First-principles data

Q: What does r2SCAN molecular dynamics give for the Si PKA in silicon nitride (Si₃N₄) (β-Si₃N₄ type, single 56.3 eV recoil event from a site 4-fold coordinated by N, 182-atom simulation cell at 0 K, initial velocity along [-0.11 -0.13 0.24 1], 23° from head-on with a bonded atom, N lying 1.6 Å along the initial line of flight and 0.7 Å off it)?
A: The ΔE_pot at 3.44 fs (relative to the pristine crystal) is 12.48 eV, the ΔE_pot at 5.25 fs (relative to the pristine crystal) is 17.70 eV, the ΔE_pot at 7.31 fs (relative to the pristine crystal) is 12.83 eV, the ΔE_pot at 11.27 fs (relative to the pristine crystal) is 17.40 eV, the ΔE_pot at 16.33 fs (relative to the pristine crystal) is 26.18 eV and the ΔE_pot at 24.73 fs (relative to the pristine crystal) is 33.29 eV.